DFT results

MnPtF6 (space group R-3) by HSEsol (remark: not the ground state) -> magnetic moment 0.62 μB per atom